When GdScO₃ (perovskite) ((001)-oriented film under +1% biaxial strain, space group P21/m, pseudocubic setting with a ≤ b) is calculated with DFT (LDA) (remark: the same calculation in PBEsol on the r2SCAN+rVV10 structure missed its lab check), the ion-clamped dielectric constant in the a direction is 4.94, the ε_∞ (E ∥ b) is 4.68 and the cc component of the high-frequency dielectric tensor ε_∞ is 4.94.
When an F atom (in F6Mo; bonded to Mo; one of 2 alike) of reacted MoF6 (turned into F6MoO (with O from the slab, on Al)) on amorphous Al2O3 with 7.2 F per nm² (coverage 0.90 per nm²) is calculated with r2SCAN ΔSCF on r2SCAN+rVV10 geometries (remark: its lab check passed, but had no case like this; one small patch, and a learned potential made the glass; the surface is metastable, as it has a lower form; other products may be lower; less sure, as electrons probably drifted into a level that the hole pulls down), the fluorine 1s ionisation energy referred to the adsorbate-free surface's vacuum level after calibration against a single measured line is 692.10 eV.
When the gas-phase reaction AsMe2Et → AsMe2 + Et is calculated with r2SCAN-D4//PBE0-D3(BJ), the bond dissociation enthalpy at 298 K is 235.4 kJ mol⁻¹.
When the recoil ejection of H from the surface of initially bare Si(100), with buckled dimers (p(2×2)), then modified (added HF: 5.1 per nm²) (kick along the outward normal to the H atom, which has 1 H-Si bond to the surface and is outermost, 1.18 nm² cell at 0 K, one trajectory after a recoil of 3.707 eV) is calculated with r2SCAN molecular dynamics, the highest force resisting the escape of H from the surface is 3.01 eV/Å, the displacement of H along the outward surface normal at the maximum restoring force is 0.53 angstrom, the ejection angle from the surface normal as the H clears the surface is 27 deg, the lateral kinetic energy of the H atom as it clears the surface is 0.04 eV, the E_kin of the slab at the instant the ejected H clears the surface is 0.03 eV and the maximum substrate atom displacement at the moment of H escape is 0.08 angstrom.
We ran r2SCAN+rVV10 on acetic acid adsorbed on β-Si3N4(0001) with 6.0 F and 6.0 NH per nm² (coverage 0.67 per nm², intact) and found that its adsorbate charge state from Bader charge analysis (net charge, electron gain negative) is 0.03 e and its ΔE_vac on adsorption is -0.41 eV.
When tetragonal Mg₂Ir₅GaB₂ (space group P4/mbm) (r2SCAN lattice parameters and atomic positions) is calculated with r2SCAN + Boltzmann transport with a constant mean free path (remark: this method missed its lab check), the 295 K Hall concentration (unsigned, from the mean Hall coefficient) is 1.87 ×10²² cm⁻³ and the Hall-effect mobility at 295 K per nm of carrier mean free path is 2.04 cm²/(V s).
When the etch step *IrF4 + *F → IrF5(g) (the Ir is an adatom, and takes F from the terrace) on Ir(111) with its terrace covered by 8.8 F per nm² (1.02 nm^2 surface supercell) is calculated with RPBE//r2SCAN+rVV10 (remark: not checked against measurements; its electronic state is in doubt; the open-shell product is less sure), the desorption energy of the product molecule is 0.99 eV.
We ran DFT-PBEsol on Ag on Nb's site at the 1/2⟨111⟩ screw dislocation in Nb (space group Im-3m) (Burgers vector 1/2⟨111⟩, line along ⟨111⟩, one defect per 8.5 Å of line) (remark: the same calculation in r2SCAN missed its lab check in other metals; only the best place tried, as it's hardly bound or is repelled) and found that its binding energy to the dislocation (positive = attractive) is -0.09 eV.
We ran HSE06 on r2SCAN geometries on an In atom (bonded to 5 O; to 6 O without the defect; 2.39 Å from the defect) at an O vacancy (charge +2; the missing O was bonded to 2 In and 1 Ga; nearest metals In at 2.2 Å, In at 2.4 Å, Ga at 2.8 Å, Ga at 3.1 Å and Ga at 3.4 Å) in amorphous indium gallium oxide with an atomic In:Ga ratio of 1:1 (remark: such values missed their lab check, which had only other elements; a learned potential made the glass; includes a lasting rearrangement of the glass) and found that its ¹¹⁵In quadrupolar coupling constant C_Q is -456 MHz.
We ran DFT (LDA) on wurtzite ZnO with Al on 12.5% of the cation sites and compensating vacancies on 6.25% of the cation sites (stress-free, one quasi-random Zn39Al6O48 cell) (remark: the same calculation in r2SCAN+rVV10 missed its lab check) and found that its ε_xx^∞ (x ⊥ c) is 4.34 and its out-of-plane optical dielectric constant (parallel to c) is 4.42.
We ran PBEsol + Boltzmann transport with a constant mean free path on cubic BaPtP (space group P2₁3) (r2SCAN lattice parameters and atomic positions) (remark: not checked against measurements) and found that its three-axis average of the transverse orbital MR at a field-mean free path product of 100 T nm is 2.2 %, its three-axis average of the transverse orbital MR at a field-mean free path product of 1000 T nm is 130 %, its orbital Δρ_∥/ρ_0 averaged over three axes at Bℓ = 100 T·nm is 0.39 % and its orbital Δρ_∥/ρ_0 averaged over three axes at Bℓ = 1000 T·nm is 5.9 %.
We ran DFT-r2SCAN on a Zr-on-Be substitution (Zr_Be) in wurtzite beryllium oxide (space group P6₃mc) and found that its d_min(Zr–O), q = +2 is 1.93 angstrom, its off-center distance of the Zr dopant, charge state +2 is 0.12 angstrom, its d_min(Zr–O), q = +1 is 1.96 angstrom, its off-center distance of the Zr dopant, charge state +1 is 0.20 angstrom, its d_min(Zr–O), q = 0 is 2.04 angstrom and its off-center distance of the Zr dopant, charge state 0 is 0.26 angstrom.